{"formula": "NiAuSn6 intermetallic", "sg": "R-3, #148", "xc": "r2SCAN+rVV10", "electronic density of states near the Fermi level (within about 0.2 eV) [states/eV per atom]": 0.387}
{"formula": "TiSiNbGe3", "sg": "C2", "xc": "PBEsol", "θD^el [K]": 518.8}
{"formula": "mercury tungsten oxide (HgWO4)", "sg": "C2/c, #15", "case": "point defect Al_{Hg}, 1/4 substitution", "xc": "r2SCAN", "remark": "doubtful", "energy of substitution [eV]": -3.99}
{"formula": "rhombohedral graphite (C)", "sg": "R-3m", "case": "S substituting for C, 1 in 64", "xc": "HSE06", "remark": "doubtful: it includes the strain energy of another functional's geometry", "energy of substitution [eV]": 3.92}